Calculated properties

We ran LDA on the Pd(Mo) defect (6-fold site) in Mo3B2 in P4/mbm (1 out of 18) (remark: doubtful: it includes the strain energy of another functional's geometry) and found that its substitution energy is 1.74 eV.

When a neutral Pt vacancy (5-fold site) in Sr2Pt3InGe4 in P-4m2 (30-atom cell, from the pure elements) is calculated with PET-OMAD-S (machine-learned potential), the formation energy E_f is 2.15 eV.